Formula  Space group  Method  States at the Fermi level per eV per atom of its element (Y 4d)  States at the Fermi level per eV per atom of its element (Sc 3d)
Y2ScMg8  C2/m  r2SCAN  1.26  1.29